Computed values

At the PBE+D3(BJ) level, Zr2WMoS8 (P3m1) (at 1 GPa) shows a lattice parameter along the a axis of 3.321 Å, a cell length c of 23.79 Å, a D_calc of 5.252 g cm⁻³, a mean NN distance of 2.479 Å, a shortest Zr nearest-neighbour distance of 2.514 Å and a longest Zr bond length in the first coordination shell of 2.522 Å.